Simulation summary

According to PET-OMat-S+D3(BJ) (machine-learned potential), ordered GaTe0.25Se0.5S0.25 (P3m1) has a lowest zone-center optical phonon frequency (negative if imaginary) of 18.45 cm⁻¹.

According to r²SCAN+D3(BJ), NbW2ReS8 (Pmm2) (-2.4% biaxial strain in the (010) plane) has a computed bandgap of 0.00 eV.

According to PBEsol, cooperite (PtS) (+0.75% biaxial strain in the (001) plane) has a strain energy per atom of 1.021 meV per atom and a mean in-plane stress (negative in compression) of 1.186 GPa.

At the HSE06 level, ordered In0.25Ga0.5Sc0.25N (P-42m) shows a computed Eg (direct) of 3.008 eV.

According to LDA, wurtzite HgSe has a lowest zone-center optical phonon frequency (negative if imaginary) of 19.95 cm⁻¹.

At the MEAM (force field) level, Fe13Mn3 (P4/mmm) shows a shear modulus (VRH average) of 82.29 GPa, a polycrystalline Young's modulus (Hill) of 211.7 GPa, a C11 of 233.7 GPa, a C12 of 129.7 GPa, a C13 of 133.0 GPa and a C33 of 229.8 GPa.

According to r2SCAN, CsInMo2O8 (P-3m1) (remark: doubtful) has a conduction-band effective mass of 3.11 m0.

According to SevenNet-l3i5+D3(BJ) (machine-learned potential), SnSSe (Cm) (Cm order with 50% unlike pairs) has a formation energy per atom of -0.45 eV/atom.

At the PET-OMAD-S+D3(BJ) (machine-learned potential) level, AgCuS (Cmcm) (-1.2% biaxial strain in the (010) plane) (remark: doubtful: it relaxed to a cell whose proportions differ from the given one's by over 8%) shows a strain energy per atom of 1.613 meV per atom and a mean in-plane stress (negative in compression) of -1.270 GPa.

According to LDA, AuGaO2 (P4mm) (remark: doubtful: it includes the strain energy of another functional's geometry) has a formation energy per atom of -0.45 eV/atom.

According to PET-OMAD-S (machine-learned potential), ordered Mg0.5Zn0.5O (Pmn2_1) (-2% biaxial strain in the (001) plane) has a strain energy per atom of 6.299 meV per atom and a mean in-plane stress (negative in compression) of -4.176 GPa.

According to LDA, a sheet of ZrSn3S8 (-2.4% biaxial strain in its plane) has a conduction-band effective mass of 0.33 m0.